Computed values

* AuAlTe2 (space group I-42d): HSE06+D3 volume 28.6 Å³ per atom
* BaPt3O6 (space group Cmmm): DFT (r2SCAN) volume 12.9 Å³ per atom
* Sr2SnO (110) surface (space group Cmcm, #63): DFT (r2SCAN) work function 2.36 eV
* HgBe3I6 (space group R-3, #148): hybrid DFT (HSE06) theoretical least direct gap 3.63 eV
* Sc2NiAs (space group Cmcm): DFT (r2SCAN) bulk modulus 83 GPa
* K4Li3Tl2Ga3F18 (100) surface (space group Immm, #71): DFT (r2SCAN) surface energy 0.43 J/m²
* Ti3W4C7 (space group P63/mmc): DFT (r2SCAN) resistivity times mean free path 62.3 10⁻¹⁶ Ω m², resistivity times mean free path, along the best axis 42.0 10⁻¹⁶ Ω m², spin polarisation of the current, negative for the minority spin 0.00 %
* Be2SiC2 (space group P-4m2, #115): DFT (r2SCAN) density 2.85 g/cm³, energy above competing phases 32 meV/atom, cohesive energy 5.76 eV/atom
* BeZnSi2As4 (space group I-4, #82): hybrid DFT (HSE06) theoretical band gap 1.76 eV
* Cr3B2 (space group Cmmm, #65): DFT (r2SCAN) bulk modulus 212 GPa
* ZnWN2 (space group P63/mmc, #194): hybrid DFT (HSE06) theoretical band gap 0.00 eV
* LaThB4C2 (space group R-3m, #166): DFT (r2SCAN) density 7.17 g/cm³, energy above competing phases 6 meV/atom, cohesive energy 6.80 eV/atom, states at Fermi level 0.22 per eV per atom